DFT results

An Ag-on-In substitution in tetragonal Mg₂Pd₉In in No. 123 (substitution level 1/4) was studied in DFT-PBEsol, where its density of states within about 0.4 eV of the Fermi level equals 0.842 states/eV per atom. Within hybrid DFT (HSE06), Ti13Mo13Si2C24 in P1 (middle pair) is found to have a density of states within about 0.4 eV of the Fermi level of 0.073 states/eV per atom. Within MS1, Ti4CuNiAl6 in P-3m1 is found to have a density of states within about 0.4 eV of the Fermi level of 0.586 states/eV per atom, a spin polarisation near the Fermi level of -25.73 % and a largest spin moment on one atom of 0.745 μB. Within HISS, a neutral missing Ti atom (site 1 of 3) in orthorhombic Zr₂Ti₃NbN₆ in No. 25 (48-atom simulation cell) is found to have a density of states within about 0.4 eV of the Fermi level of 0.289 states/eV per atom. Within DFT (r2SCAN), a Ge-on-C substitution in hexagonal Ti₃AlC₂ in No. 194 (substitution level 1/16) is found to have a density of states within about 0.4 eV of the Fermi level of 0.312 states/eV per atom. A P-on-Se substitution (next to 2 Hf and 1 V) in monoclinic Hf₂ZrV₂Se₁₀ in No. 12 (10% P doping) was studied in DFT (r2SCAN), where its density of states within about 0.4 eV of the Fermi level equals 0.361 states/eV per atom, its spin polarisation near the Fermi level equals 52.19 %, its net spin moment of the cell equals 1.483 μB and its largest spin moment on one atom equals 1.501 μB. A Cu-on-Ni substitution in tetragonal IrRhNi₂Al₄ in No. 123 (substitution level 1/8) was studied in BLYP, where its density of states within about 0.4 eV of the Fermi level equals 0.382 states/eV per atom. Within mBEEF, a Sn-on-Bi substitution in trigonal Pt₂BiTe₃ in No. 164 (substitution level 1/6) is found to have a density of states within about 0.4 eV of the Fermi level of 0.411 states/eV per atom.